[DFT-r2SCAN] monoclinic Mo₁₂AlTi (P2/m), under an applied pressure of 12 GPa: unit cell dimension a = 6.778 Å, b-axis length = 4.376 Å, length of lattice vector c = 7.581 Å, theoretical density = 9.762 g/cm3, average distance from each atom to its closest neighbor = 2.639 Å, shortest Mo–X distance (X in the first shell) = 2.621 Å
[DFT-r2SCAN] orthorhombic yttrium orthoscandate (YScO₃) (Pnma), under uniaxial strain of +1.5% in the [100] direction: unit cell dimension a = 5.810 Å, b-axis length = 7.878 Å, length of lattice vector c = 5.409 Å, theoretical density = 4.879 g/cm3, average distance from each atom to its closest neighbor = 2.123 Å, shortest Sc–X distance (X in the first shell) = 2.091 Å [experimental value: unstrained YScO3 (perovskite, Pnma): density = 4.931 g/cm³ (from unit-cell volume)]